Simulation summary

(100)-oriented SrRuGe3 surface (space group I4mm), 6.6 Å thick
functional: r2SCAN+SOC
electronic DOS in a window of about ±0.2 eV centered on the Fermi energy: 0.550 states/eV per atom

Ni3Ge2 (space group P2/c), arsenic substituting for germanium (As_Ge) (6-fold site), site fraction 1/12
functional: HSE06
ΔE_sub: 0.14 eV

CaMnF6 (space group P312)
functional: r2SCAN
lattice parameter a: 5.074 Å
c-axis length: 4.844 Å

(010)-oriented IrSbP surface (space group P21/c), 6.2 Å thick
functional: TM
remark: doubtful: it includes the strain energy of another functional's geometry
surface energy γ: 1.48 J m-2

Mg2TiIr5B2 (space group P4/mbm)
functional: r2SCAN+SOC
remark: doubtful
electronic DOS in a window of about ±0.4 eV centered on the Fermi energy: 0.217 states/eV per atom

(100)-oriented V7W2Mo2 surface (space group C2/m), 16.2 Å thick
functional: HSE03
remark: doubtful: it includes the strain energy of another functional's geometry
surface energy γ: 3.18 J m-2

Cs2MgCl4 (space group I4/mmm)
functional: MACE-MPA-0+D3(BJ) (machine-learned potential)
Hill shear modulus: 9.46 GPa
VRH Young's modulus: 24.81 GPa
elastic stiffness c11: 40.17 GPa
elastic stiffness c12: 13.10 GPa
elastic stiffness c13: 12.71 GPa
elastic stiffness c33: 40.56 GPa

MoVSe4 (space group Pmma), chlorine substituting for selenium (Cl_Se) (next to 1 Mo and 2 V), site fraction 1/16
functional: r2SCAN+rVV10
lattice parameter a: 12.86 Å
b-axis lattice constant: 3.299 Å
c-axis length: 5.760 Å
⟨d⟩ from the doped site to its 3 NNs: 2.454 Å
per-atom volume change ΔV/V0: -0.497 %

Zn2InSiAs4 (space group Fmm2)
functional: PBEsol
electronic DOS in a window of about ±0.4 eV centered on the Fermi energy: 0.381 states/eV per atom

W2C (space group Pbcn), phosphorus substituting for carbon (P_C), site fraction 1/8
functional: SevenNet-0 (machine-learned potential)
ΔE_sub: 0.91 eV

Ir2Si (space group Fm-3m), arsenic substituting for silicon (As_Si), site fraction 1/8
functional: HSE06
electronic DOS in a window of about ±0.4 eV centered on the Fermi energy: 0.572 states/eV per atom

Ni6InSb (space group P4/mmm), iron substituting for nickel (Fe_Ni) (next to 4 In and 8 Ni), site fraction 1/24
functional: PBEsol+DMFT
largest paramagnetic-state d-shell local moment at long times: 2.390 Bohr magnetons
max. d-shell μ_inst: 2.620 Bohr magnetons